First-principles data

| Compound | Space group | System | Method | Electron affinity χ [eV] |
|---|---|---|---|---|
| Li2SeI6 | R-3 | sheet, 1 layer | rVV10 | 4.9 |
| tetragonal MgGa2Te4(101) surface | I-42m | t_film = 5.4 Å | HISS | 4.0 |